Simulation summary

Crystal & System & Method & Remark & Result \\
\hline
AlN & Si$_{Al}$-N$_{i}$ complex, charge +1, spin 1/2, about Cs symmetry, nucleus: N with 1 N at 1.35 Å and 3 Al at 1.88 to 1.96 Å, 1.35 Å from the atom with the most spin & DD-PBE0 on HSE06 geometries & - & isotropic ¹⁴N hfcc 8.14 MHz; dipolar hyperfine coupling T of ¹⁴N (A∥ = A$_{iso}$ + 2T) 18.3 MHz; ¹⁴N NQCC -4.43 MHz; atomic spin population (Voronoi partitioning) 0.325 electrons \\
a-Al$_{2}$O$_{3}$/a-InGaZn$_{4}$O$_{7}$ stack & In atom (bonded to 6 O at 2.12 to 2.47 Å; bonded to the added O; 0.5 Å into the amorphous InGaZn4O7 from the interface) at interstitial O (charge -2; 0.3 Å into the amorphous Al2O3 from the interface) in a stack & HSE06 ΔSCF & atoms' shifts narrowly missed their lab check; one small model of the interface; includes a wider rearrangement of the stack; atoms move off their sites & In 3d binding energy shift with respect to the same atom without the defect -0.28 eV \\
saddle point between Mo(CO)₅ + SiH(OSiH₃)₃ and MoH(Si(OSiH₃)₃)(CO)₅, gas phase & singlet path; second reactant: a molecular model of a hydride; surface modeled: silica & ωB97X-D3(BJ) & - & absolute value of the imaginary frequency 31 cm^-1; net Hirshfeld charge on the first reactant moiety 0.06 e \\
β-Ga$_{2}$O$_{3}$ & Li$_{Ga}$-Si$_{Ga}$ complex, charge -1, on the Ga site with 4 O at 1.84 to 1.87 Å and the Ga site with 6 O at 1.94 to 2.07 Å, atom: Si with 4 O at 1.61 to 1.68 Å, part of the defect & PBEsol ΔSCF on r2SCAN geometries & such values missed their lab check; the frozen core may make Si's shifts 10 to 20% too large & ΔE$_{B}$(Si 2p) relative to Si_Ga (q = +1) -0.81 eV \\